DFT results

ordered Rb0.5Na0.5InBr2 (P2/m, monoclinic) was studied in r2SCAN+rVV10, where its electron effective mass along a direction 10° from [101] equals 0.49 m_0, its effective mass of electrons along the crystallographic b axis equals 0.69 m_0 and its electron effective mass along a direction 9° from [10−1] equals 1.1 m_0.
Within DFT (r2SCAN), TiTe (I4_1md, tetragonal) is found to have a N(EF) with SOC of 0.15 per eV per atom.
Within DFT (r2SCAN), KSbO(OH)4 (P-1, triclinic) is found to have a formation enthalpy of -1.4 eV per atom.
CeMgPN (R-3m, rhombohedral) was studied in hybrid DFT (HSE06), where its computed Eg equals 1.8 eV.